First-principles data

Within r²SCAN, Nb4W2CoCu in R-3m, no. 166 is found to have a volume of 16.0 Å3/atom.
Hf2TaGe6 in C222, no. 21 was studied in MACE-MPA-0 (machine-learned potential), where its Hill shear modulus equals 90.01 GPa, its Hill-averaged Young's modulus equals 224.4 GPa, its ν_H equals 0.247, its longitudinal acoustic velocity (polycrystalline average) equals 5.059 km s⁻¹, its S-wave velocity of the polycrystalline material equals 2.933 km s⁻¹ and its Debye temperature from elastic wave velocities equals 375.6 K.